Computed values

[r2SCAN] NbAl3 [No. 139], tI8 D0₂₂, shear loading on (110) toward [1-10], all other stresses relaxed: shear force per unit deformed area at 1.4% shear strain = 1.16 GPa, shear force per unit deformed area at 3.5% shear strain = 2.90 GPa, shear force per unit deformed area at 7% shear strain = 5.74 GPa, shear force per unit deformed area at 10.5% shear strain = 8.38 GPa, shear force per unit deformed area at 14% shear strain = 10.6 GPa, shear force per unit deformed area at 17.5% shear strain = 12.3 GPa
[PBEsol] Mo(110) with no preadsorbed species, band of the Ga-C stretch of CH3 bonded to Ga (one mode per cell) at the reacting site after the step GaMe3 → GaMe2* + Me*, in-plane cell area of 1.1 nm² (remark: such values missed their lab check in r2SCAN+rVV10; the product may have lower forms): ν̃_harm = 543 cm-1
[HSE06 + transition-state theory with r2SCAN prefactors] interstitial H in amorphous In-Ga-O with an In/Ga atomic ratio of 1/5, N = 180 atoms, sample 1 (remark: a learned potential made the glass; the activation energy is too high, to judge by measurements): log10 of the defect diffusion coefficient in cm²/s for charge state +1 at 100 °C = -20.0
[HSE06 on r2SCAN geometries] amorphous In-Ga-Zn oxide (In:Ga:Zn = 1:1:2), O atom (bonded to 3 In; to 2 In and 1 Zn without the defect; 3.77 Å from the defect) at an O vacancy (charge +2; the missing O was bonded to 1 Ga and 2 Zn; nearest metals Zn at 2.4 Å, Zn at 2.5 Å, Ga at 3.0 Å, Zn at 3.1 Å and Ga at 3.3 Å) (remark: such values missed their lab check; a learned potential made the glass): NQCC C_Q for ¹⁷O = 4.70 MHz
[optB88-vdW//rev-vdW-DF2] Al(N(CH3)2)3I(a) → Al(N(CH3)2)3(a) + I(a) on Al/Cu-terminated η2-CuAl(001) in the b < c < a setting (remark: the same calculation in rev-vdW-DF2 missed its lab check): forward activation barrier from the adsorbed reactant = 0.90 eV
[ωB97M-V//r2SCAN+rVV10] bulk solid NiF2 [P42/mnm], etch reaction NiF2(s) + PMe3(g) → NiF2(PMe3)(g) (remark: only r2SCAN+rVV10 has a lab check's verdict; a structure isn't fully relaxed; another spin state is close in energy): net reaction energy per atom removed = 2.26 eV
[r2SCAN+rVV10] (100) germanium with a 2×1 dimer reconstruction and every dimer atom singly H-terminated, etch step (*Ge)GeCl3 → *GeCl + GeCl2(g) (GeCl2 leaving; once the site has reacted with 2 HCl), simulation cell of 1.28 nm²: zero-point correction to the activation barrier = -0.04 eV
[r2SCAN on HSE06 geometries] monoclinic ZrO2, Ni incorporated on the Zr sublattice (Ni(Zr)), charge 0, spin 1, about C1 symmetry, nucleus: O with 3 Zr at 2.03 to 2.18 Å, 4.52 Å from the atom with the most spin (remark: a lower, rearranged state exists): ¹⁷O quadrupole coupling constant = -1.11 MHz, Voronoi atomic spin population ρ = 0.038 electrons
[r2SCAN+rVV10] surface-fluorinated (-111)-oriented monoclinic HfO2 (fluorine areal density 18.3 nm⁻²), O atom (bonded to C and Si; one of 2 alike) of intact adsorbed Si(OEt)4, coverage 0.76 × 10¹⁴ cm⁻² (remark: the surface is metastable, as it has a lower form; a bond of the surface opens): O-C bond distance = 1.46 Å, O-Si bond distance = 1.59 Å, z − z(top heavy atom of the adsorbate-free surface) = 3.1 Å
[LAK on r2SCAN geometries] a-GaZnO (Ga:Zn = 2:1), O atom (bonded to 3 Ga at 1.86 to 1.90 Å) (the lower in coupling of 2 such), melt-quench model no. 6, without defects (remark: such values missed their lab check; a learned potential made the glass): NQCC C_Q for ¹⁷O = 4.98 MHz
[r2SCAN] SiO2 [No. 92], α-cristobalite, uniaxial tension along [100], other stresses relaxed: d(Si–O) of the most stretched bond at tensile strain ε = 7.5% = 1.611 Å, d(Si–O) of the most stretched bond at tensile strain ε = 8.8% = 1.615 Å, d(Si–O) of the most stretched bond at tensile strain ε = 9.1% = 1.616 Å, d(Si–O) of the most stretched bond at tensile strain ε = 9.4% = 1.617 Å, d(Si–O) of the most stretched bond at tensile strain ε = 10% = 1.620 Å, d(Si–O) of the most stretched bond at tensile strain ε = 12.5% = 1.630 Å
[HSE06 on r2SCAN geometries] amorphous In-Ga-Zn-O (In:Ga:Zn = 5:1:3), O atom (neighbours Ga at 1.88 Å (which has 4 O), Zn at 1.89 Å (3 O), Zn at 1.93 Å (4 O); 2.51 Å from the defect) at an O vacancy holding one H (charge -1; as H on metal; the missing O was bonded to 2 In and 2 Zn; nearest metals In at 1.7 Å, In at 2.0 Å, Zn at 2.3 Å, Zn at 2.9 Å and Ga at 3.6 Å) (remark: such values missed their lab check; a learned potential made the glass; it may ionize in a larger cell; metals trap two of the electrons, and in HSE06 such forms are almost never as stable as charge +1): NQCC C_Q for ¹⁷O = 5.18 MHz, EFG asymmetry parameter η = 0.63
[r2SCAN] 4H-SiC [No. 186], vanadium incorporated on the Si sublattice complexed with P incorporated on the Si sublattice, 4H polytype, charge 0, C1 symmetry, local vibrational mode: the only one, mostly of atoms other than the defect's P, in a phonon gap (remark: its lab check passed, but had no case like this): ν_harm = 674 cm-1, harmonic frequency with ¹³C replacing one ¹²C atom 1.76 Å from the defect's P = 656 cm-1
[DD-PBE0 on HSE06 geometries] beta-Ga2O3 [No. 12], interstitial Li complexed with Ca incorporated on the Ga sublattice (Li(i)–Ca(Ga)), charge +1, spin 1/2, on the Ga site with 6 O at a mean 2.00 Å, about C1 symmetry, nucleus: Ga with 6 O at 1.94 to 2.07 Å, 4.39 Å from the atom with the most spin: ⁶⁹Ga nuclear quadrupole coupling eQV_zz/h = 11.3 MHz, Voronoi atomic spin population ρ = 0.000 electrons
[HSE06] HfZrO4 [No. 7], Ta incorporated on the Hf sublattice complexed with Si incorporated on the Hf sublattice (Ta(Hf)–Si(Hf)), polar orthorhombic phase, Hf and Zr in alternate (001) planes, charge 0, spin 1/2, about C1 symmetry, nucleus: Hf with 7 O at 2.03 to 2.29 Å, 3.74 Å from the atom with the most spin (remark: hardly checked against measurements for such a metal; this charge is never the stable one; the isotropic part lacks core polarization): Hf-177 isotropic HFCC = 1.88 MHz, ¹⁷⁷Hf dipolar HFC A_dip (A∥ = A_iso + 2A_dip) = 0.39 MHz
[harmonic transition-state theory on optB88-vdW//rev-vdW-DF2] reaction SiHOC(CH3)(CHC(CH3)(O))* → SiOC(CH3)(CHC(CH3)(O))* + H* at the Sc/Si-terminated ScSi(010) surface, with lattice constants c < a < b (remark: the same calculation in rev-vdW-DF2 missed its lab check on barriers; the barrier may be too low, as DFT didn't follow the whole path): 200 °C forward rate constant, log10(k/s⁻¹) = 5.3, 300 °C forward rate constant, log10(k/s⁻¹) = 6.7, 400 °C forward rate constant, log10(k/s⁻¹) = 7.7, log10 of the site-normalized backward rate constant in s⁻¹ at unit coverages, 300 °C = 6.4